First-principles data

* PbGeTeO6 (P312), S substituting for Te, 1 in 6: PET-MAD-S 1.6 (machine-learned potential) substitution energy E_sub 1.43 eV
* Sn5HgSe6 (C2/m), neutral Se vacancy (VSe) (site 1 of 2), 36-atom host supercell, chemical potentials taken from the elemental phases: PBEsol defect formation energy 0.61 eV
* Y4PSe2S (P2/m), Br replacing S (BrS), site fraction 1/4: r²SCAN a-axis lattice constant 6.971 Å, lattice constant b 4.014 Å, c-axis length 7.041 Å, average distance from the dopant site to its 6 nearest neighbors 2.971 Å, relative change in volume per atom 1.064 %
* CuGa2AsSe2 (Cmc21), (010)-oriented surface, film 3.4 angstroms in thickness: HSE06 VBM depth below vacuum 5.76 eV
* C15 TaV2, Pb replacing vanadium (Pb_V), site fraction 1/16: WC D(E) averaged from about 0.4 eV below to about 0.4 eV above EF 0.953 states/eV per atom
* Co2AgCu (Cm), neutral antisite Cu on the Co sublattice (CuCo) (next to 9 Co and 3 Cu), supercell size: 36 atoms: r²SCAN D(E) averaged from about 0.4 eV below to about 0.4 eV above EF 0.595 states/eV per atom, spin polarisation of the electronic states near the Fermi level -56.73 %, M_tot per cell 31.46 Bohr magnetons, highest spin moment of any atom 2.014 Bohr magnetons
* Fe3Co4 (I4/mmm), (001)-oriented surface, film 9.8 angstroms in thickness: PBEsol avg. NN distance rNN 2.367 Å, extent of the slab's atomic coordinates along the surface normal 8.178 Å, minimum interatomic distance 2.334 Å
* IrSn2 (Fm-3m), Ge replacing Sn (GeSn), 6.25% Ge doping: r²SCAN D(E) averaged from about 0.4 eV below to about 0.4 eV above EF 0.414 states/eV per atom